Computed values

CdS (110) (F-43m) with a GdScO₃ (001) (Pnma) overlayer was studied in r2SCAN+rVV10 with HSE06 band edges (remark: 4f levels left out), where its VBO (GdScO₃ relative to CdS) equals -1.04 eV and its CBO (GdScO₃ relative to CdS) equals 3.13 eV.
Within r2SCAN+rVV10 with HSE06 band edges, RuGe (100) (P2₁3) with an AlN (10-10) (P6₃mc) overlayer is found to have a VBO (AlN relative to RuGe) of -2.51 eV and a CBO (AlN relative to RuGe) of 2.58 eV.
Pmn21 Cu2CdSiS4(010) on P-3m1 HfSe2(0001) was studied in r2SCAN+rVV10 with HSE06 band edges, where its VBO (Cu₂CdSiS₄ relative to HfSe₂) equals 0.0589 eV and its CBO (Cu₂CdSiS₄ relative to HfSe₂) equals 1.42 eV.
Within r2SCAN+rVV10 with HSE06 band edges, GaP (110) (F-43m) with a SrIn₂O₄ (001) (Pnma) overlayer is found to have a VBO (SrIn₂O₄ relative to GaP) of -2.01 eV and a CBO (SrIn₂O₄ relative to GaP) of -0.730 eV.
F-43m NbRuSb(110) on Fm-3m MnS(100) was studied in r2SCAN+rVV10 with HSE06 band edges, where its VBO (NbRuSb relative to MnS) equals 0.912 eV and its CBO (NbRuSb relative to MnS) equals -0.914 eV.
Within r2SCAN+rVV10 with HSE06 band edges, Ga₂O₃ (01-12) (R-3c) with a ZnO (10-10) (P6₃mc) overlayer, lattice match 2 is found to have a VBO (ZnO relative to Ga₂O₃) of 1.26 eV and a CBO (ZnO relative to Ga₂O₃) of -0.851 eV.
Within r2SCAN+rVV10 with HSE06 band edges, BaO (100) (Fm-3m) with a HfSe₃ (001) (P2₁/m) overlayer is found to have a VBO (HfSe₃ relative to BaO) of -0.0439 eV and a CBO (HfSe₃ relative to BaO) of -2.44 eV.
Within r2SCAN+rVV10 with HSE06 band edges, TiO₂ (112) (I4₁/amd) with a MgSe (100) (Fm-3m) overlayer is found to have a VBO (MgSe relative to TiO₂) of 2.44 eV and a CBO (MgSe relative to TiO₂) of 1.38 eV.
Within r2SCAN+rVV10 with HSE06 band edges, Ga₂O₃ (100) (C2/m) with a KMnF₃ (100) (Pm-3m) overlayer is found to have a VBO (KMnF₃ relative to Ga₂O₃) of 1.53 eV and a CBO (KMnF₃ relative to Ga₂O₃) of 2.43 eV.
Ba₂CaWO₆ (112) (I4/m) with a LaLuO₃ (001) (Pnma) overlayer was studied in r2SCAN+rVV10 with HSE06 band edges, where its VBO (LaLuO₃ relative to Ba₂CaWO₆) equals 0.607 eV and its CBO (LaLuO₃ relative to Ba₂CaWO₆) equals 2.92 eV.
Within r2SCAN+rVV10 with HSE06 band edges, Ba₂CaWO₆ (110) (I4/m) with a PbTiO₃ (210) (P4mm) overlayer is found to have a VBO (PbTiO₃ relative to Ba₂CaWO₆) of 1.36 eV and a CBO (PbTiO₃ relative to Ba₂CaWO₆) of -0.0277 eV.
Within r2SCAN+rVV10 with HSE06 band edges, InAs (110) (F-43m) with a GeTe (11-20) (R3m) overlayer is found to have a VBO (GeTe relative to InAs) of 0.624 eV and a CBO (GeTe relative to InAs) of 1.04 eV.
BaTiSi₃O₉ (0001) (P-6c2) with a CeO₂ (111) (Fm-3m) overlayer was studied in r2SCAN+rVV10 with HSE06 band edges, where its VBO (CeO₂ relative to BaTiSi₃O₉) equals 0.258 eV and its CBO (CeO₂ relative to BaTiSi₃O₉) equals -1.33 eV.
Within r2SCAN+rVV10 with HSE06 band edges, Cmcm CsCuO(100) on F-43m SiC(100) is found to have a VBO (CsCuO relative to SiC) of -0.266 eV and a CBO (CsCuO relative to SiC) of -0.303 eV.
Si₂N₂O (100) (Cmc2₁) with a Gd₃GaO₆ (110) (Cmc2₁) overlayer, lattice match 2 was studied in r2SCAN+rVV10 with HSE06 band edges (remark: 4f levels left out), where its VBO (Gd₃GaO₆ relative to Si₂N₂O) equals 0.833 eV and its CBO (Gd₃GaO₆ relative to Si₂N₂O) equals -0.492 eV.
Within r2SCAN+rVV10 with HSE06 band edges, BaSnO₃ (100) (Pm-3m) with a Hg₃S₂Cl₂ (100) (I2₁3) overlayer is found to have a VBO (Hg₃S₂Cl₂ relative to BaSnO₃) of 0.121 eV and a CBO (Hg₃S₂Cl₂ relative to BaSnO₃) of 0.612 eV.
Within r2SCAN+rVV10 with HSE06 band edges, Pn-3m Cu2O(110) on I-43m Li3NbO4(110) is found to have a VBO (Cu₂O relative to Li₃NbO₄) of 3.34 eV and a CBO (Cu₂O relative to Li₃NbO₄) of -0.192 eV.
Within r2SCAN+rVV10 with HSE06 band edges, CuGaS₂ (101) (I-42d) with an InGaP₂ (100) (P-4m2) [zincblende (110)] overlayer is found to have a VBO (InGaP₂ relative to CuGaS₂) of 0.278 eV and a CBO (InGaP₂ relative to CuGaS₂) of -0.126 eV.
MgF₂ (101) (P4₂/mnm) with a WS₂ (0001) (P6₃/mmc) overlayer was studied in r2SCAN+rVV10 with HSE06 band edges, where its VBO (WS₂ relative to MgF₂) equals 5.18 eV and its CBO (WS₂ relative to MgF₂) equals -2.95 eV.
BaF₂ (110) (Fm-3m) with an InAs (110) (F-43m) overlayer was studied in r2SCAN+rVV10 with HSE06 band edges, where its VBO (InAs relative to BaF₂) equals 5.06 eV and its CBO (InAs relative to BaF₂) equals -3.49 eV.
Within r2SCAN+rVV10 with HSE06 band edges, KZnF₃ (100) (Pm-3m) with a Li₃TaO₄ (001) (C2/c) overlayer is found to have a VBO (Li₃TaO₄ relative to KZnF₃) of 0.817 eV and a CBO (Li₃TaO₄ relative to KZnF₃) of 0.596 eV.
P-4m2 Si3Ge(112) [diamond structure (110)] on Pnma LaRhO3(100) was studied in r2SCAN+rVV10 with HSE06 band edges, where its VBO (Si₃Ge relative to LaRhO₃) equals 1.20 eV and its CBO (Si₃Ge relative to LaRhO₃) equals -0.123 eV.
Within r2SCAN+rVV10 with HSE06 band edges, Pm-3m Ca3SnO(110) on I-42d CuAlTe2(110) is found to have a VBO (Ca₃SnO relative to CuAlTe₂) of 1.29 eV and a CBO (Ca₃SnO relative to CuAlTe₂) of -0.576 eV.
Within r2SCAN+rVV10 with HSE06 band edges, P-4m2 AlInP2(100) [zincblende (110)] on F-43m InP(110) is found to have a VBO (AlInP₂ relative to InP) of -0.310 eV and a CBO (AlInP₂ relative to InP) of 0.495 eV.
Within r2SCAN+rVV10 with HSE06 band edges, Si (111) (Fd-3m) with a TiNb₃O₆ (11-20) (R-3) overlayer, lattice match 2 is found to have a VBO (TiNb₃O₆ relative to Si) of -0.342 eV and a CBO (TiNb₃O₆ relative to Si) of -0.109 eV.
Al₂O₃ (01-12) (R-3c) with a BaBr₂ (100) (Pnma) overlayer, lattice match 2 was studied in r2SCAN+rVV10 with HSE06 band edges, where its VBO (BaBr₂ relative to Al₂O₃) equals 0.529 eV and its CBO (BaBr₂ relative to Al₂O₃) equals -2.47 eV.
P63/mmc Na3P(10-11) on I-42d CuGaS2(101) was studied in r2SCAN+rVV10 with HSE06 band edges, where its VBO (Na₃P relative to CuGaS₂) equals 1.05 eV and its CBO (Na₃P relative to CuGaS₂) equals 0.0265 eV.
Within r2SCAN+rVV10 with HSE06 band edges, F-43m GaN(110) on Pna21 CdP2(100) is found to have a VBO (GaN relative to CdP₂) of -1.05 eV and a CBO (GaN relative to CdP₂) of -0.164 eV.
SrMg₂As₂ (0001) (P-3m1) with an AlInP₂ (100) (P-4m2) [zincblende (110)] overlayer was studied in r2SCAN+rVV10 with HSE06 band edges, where its VBO (AlInP₂ relative to SrMg₂As₂) equals -0.180 eV and its CBO (AlInP₂ relative to SrMg₂As₂) equals 0.149 eV.
Pa-3 RuSe2(100) on Fd-3m MgAl2O4(100) was studied in r2SCAN+rVV10 with HSE06 band edges, where its VBO (RuSe₂ relative to MgAl₂O₄) equals 3.02 eV and its CBO (RuSe₂ relative to MgAl₂O₄) equals -3.03 eV.
CdSnAs₂ (110) (I-42d) with a HgI₂ (001) (P4₂/nmc) overlayer, lattice match 2 was studied in r2SCAN+rVV10 with HSE06 band edges, where its VBO (HgI₂ relative to CdSnAs₂) equals -1.28 eV and its CBO (HgI₂ relative to CdSnAs₂) equals 0.300 eV.
Within r2SCAN+rVV10 with HSE06 band edges, Ca₄Bi₂O (001) (I4/mmm) with a HfO₂ (11-1) (P2₁/c) overlayer is found to have a VBO (HfO₂ relative to Ca₄Bi₂O) of -4.87 eV and a CBO (HfO₂ relative to Ca₄Bi₂O) of -0.132 eV.